DFT results

Formula  Case  Method  Remark  Result
H_i near the interfaces of the ZrO2/SiO2/Si(001) stack  0.7 Å into amorphous SiO2 from interface 2, the first SiO2/ZrO2 interface, bonded to 1 O at charge +1 and to 2 Zr at charge -1  TASK  one site in one model; one charge is only metastable; the H stays a proton, with its electrons on the stack's own atoms; its depth differs with its charge; the same calculation in HSE06 missed its lab check  transition level above valence band of Si (0/-1) -0.90 eV
interstitial O near the interface of SiO2 on Si(110)  1.2 Å into the Si from interface 2, bonded to 2 Si at charge 0, bonded to 2 Si at charge -2  r2SCAN  one site in one model; one charge is only metastable; its rebonding leaves an atom further out short of a bond; the same calculation in HSE06 missed its lab check  transition level above valence band of Si (0/-2) 2.11 eV
Si vacancy with added H near the interface of HfSiO4 on Si(001)  3.1 Å below the upper HfSiO4/Si(001) interface (interface 1), in the Si  r2SCAN  one site in one model; includes a wider rearrangement of the stack; the same calculation in HSE06 missed its lab check  transition level above valence band of Si (0/-1) 0.59 eV
Si-site N complexed with H in the vicinity of the Si(001)–HfO2 interface  1.8 Å below the upper HfO2/Si(001) interface (interface 1), in the Si  r2SCAN  one site in one model; one charge is only metastable; the passivant doesn't stay bonded at the defect; includes a wider rearrangement of the stack; the same calculation in HSE06 missed its lab check  transition level above valence band of Si (+2/+1) -0.16 eV
interstitial H near the interface of Al2O3 on Si(001)  1.0 Å into the amorphous Al2O3 from interface 2, the lower (001) face of Si against Al2O3, bonded to 1 O at charge +1, bonded to 1 Si at charge -1  r2SCAN  one site in one model; the glass itself may hold the carrier; its depth differs with its charge; the same calculation in HSE06 missed its lab check  transition level above valence band of Si (+1/-1) 0.63 eV
O vacancy near the interface in Hf0.5Zr0.5O2/SiO2/Si(001)  0.1 Å into the amorphous Hf0.5Zr0.5O2 from interface 2, the first interface of SiO2 with Hf0.5Zr0.5O2, at a site bonded to 1 Si + 2 Zr  HISS  one site in one model; the defect moves or rebonds away from this site; includes a wider rearrangement of the stack; a lower state of another sort isn't counted; not converged with the cell's size; a lower structure may be missing; the same calculation in HSE06 missed its lab check  transition level above valence band of Si (+2/0) 1.02 eV
N_Si close to the Si4O5N2–Si(001) interface  2.1 Å from interface 1 on the Si side  HISS  one site in one model; includes a wider rearrangement of the stack; the same calculation in HSE06 missed its lab check  transition level above valence band of Si (+1/0) 1.15 eV
a Si vacancy with added 3 H near the interface of Si3N4 on Si(001)  1.2 Å into the Si from interface 1  HISS  one site in one model; the same calculation in HSE06 missed its lab check  transition level above valence band of Si (0/-1) 1.11 eV